Simulation summary

Compound	Space group	Theory	Theoretical smallest direct gap [eV]
Na3YNp2Se6	C2/m, #12	hybrid DFT (HSE06)	1.82